First-principles data

According to r2SCAN+rVV10, hexagonal phosphorus trifluoride(21-30) surface (P6₃mc) has a VBM depth below vacuum of 7.89 eV.